Q: What does r2SCAN ΔSCF on r2SCAN+rVV10 geometries give for a surface O atom (bonded to 3 Al; 2.4 Å below the adsorbate-free surface's top heavy atom) beside reacted HCl (split into Cl (with no bond to the surface) and H (on O)) on (0001) face of alpha-phase Al2O3, hydroxylated to 5.1 terminally bound and 5.1 bridge-bonded OH per nm² (coverage 0.73 per nm²) (remark: its lab check passed, but had no case like this; other products may be lower)?
A: The BE(O 1s) relative to E_vac of the surface prior to adsorption (single-line experimental calibration) is 536.18 eV, the O 1s binding energy shift relative to the substrate peak is -0.35 eV, the initial-state O 1s chemical shift referenced to the substrate signal is -0.67 eV and the O 1s final-state shift vs. the substrate line is 0.32 eV.

Task: estimate the PBEsol ΔSCF on r2SCAN+rVV10 geometries result for a surface O atom (bonded to 2 H and Hf; donating 2 H bonds to O; 1.5 Å below the adsorbate-free surface's top heavy atom) beside adsorbed atomic S on amorphous HfO2 with 6.7 OH per nm² (coverage 0.84 per nm²) (remark: its lab check passed, but had no case like this; one small patch, and a learned potential made the glass; a bond of the surface opens).
Answer: BE(O 1s) relative to E_vac of the surface prior to adsorption (single-line experimental calibration) 537.93 eV and O 1s binding energy shift relative to the substrate peak 3.42 eV

Task: estimate the PBEsol ΔSCF on r2SCAN geometries result for an O atom (bonded to 2 Hf at 2.12 to 2.26 Å and 2 Zr at 2.17 to 2.23 Å; 3.6 Å from the defect's centre; 4.1 Å into the orthorhombic Hf0.5Zr0.5O2 from the electrode's outer plane that the polarization points towards) at interstitial H (1.4 Å outside the electrode's outer plane that the polarization points towards) in a stack of W(001)/orthorhombic Hf0.5Zr0.5O2/W(001) stack (remark: atoms' shifts narrowly missed their lab check; one small model of the interface; the oxide's binding energies are probably too high).
Answer: O 1s CEBE (zero at EF, scale calibrated to one measured line) 531.39 eV

Task: estimate the PBEsol ΔSCF on r2SCAN+rVV10 geometries result for an O atom (in CHO2; bonded to C, and to 2 Y of the surface) of reacted HCOOH (split into CHO2 (on Y) and H (on O)) on fluorinated bixbyite Y2O3(111) surface (3.1 bridging F/nm²) (coverage 0.52 per nm²) (remark: its lab check passed, but had no case like this; other products may be lower).
Answer: BE(O 1s) relative to E_vac of the surface prior to adsorption (single-line experimental calibration) 536.95 eV and O 1s binding energy shift relative to the substrate peak 2.73 eV